Task: estimate the rev-vdW-DF2 result for the band of the Ga-O stretch of OH bonded to Ga (one mode per cell) at the reacting site after the step O-Si(SiCl3)Cl2* + H2O → O-Si(SiCl3)Cl(OH)* + HCl (earlier: Si2Cl6 binds at O-H and loses Cl as HCl; SiCl3 = trichlorosilyl) on amorphous InGaZnO4 slab bearing 6.9 OH per square nanometer of surface (1.2 nm² surface cell) (remark: not checked against measurements; one small patch, and a learned potential made the glass; the product may have lower forms).
Answer: infrared band strength per cell for out-of-plane polarisation 11 km/mol

Q: What does rev-vdW-DF2 give for Co/Si-terminated CoSi(100) precovered with 1.9 (EtCp) per nm², with SiHCl3 adsorbed (supercell area of 1.56 nm²) (remark: this method missed its lab check on clean surfaces; it may split as it lands; a pose with a barely broken bond is lower; an adsorbed state may be short-lived; the clean surface's cell may differ in width; it binds differently on the clean surface)?
A: The change in adsorbate binding energy from the clean surface (positive = weakened, negative = strengthened) is 0.60 eV.

Q: What does r2SCAN meta-GGA give for an In atom (bonded to 6 O; 3.82 Å from the defect) at an O vacancy (charge 0; the missing O was bonded to 2 In and 2 Zn; nearest metals Zn at 1.7 Å, In at 1.8 Å, In at 2.1 Å, Zn at 2.3 Å and Zn at 3.0 Å) in amorphous In-Zn oxide (In:Zn = 1:1) (remark: not checked against measurements; a learned potential made the glass; with the core hole its sign may differ)?
A: The initial-state contribution to the In 1s binding energy shift from the average over In atoms in the defect-free film is -0.37 eV and the initial-state In 1s core-level binding energy shift relative to the same atom in the defect-free structure is 0.05 eV.

Q: What does G0W0@ωB97X-D3(BJ)//ωB97X-D3(BJ) give for gaseous Zr(OMe)4 (name: tetramethoxozirconium) (remark: not checked against measurements)?
A: The binding energy of occupied level 7, counted from the highest, with levels of like energy grouped is 15.3 eV, the binding energy of occupied level 8, counted from the highest, with levels of like energy grouped is 21.6 eV, the binding energy of occupied level 9, counted from the highest, with levels of like energy grouped is 29.7 eV and the binding energy of occupied level 10, counted from the highest, with levels of like energy grouped is 37.2 eV.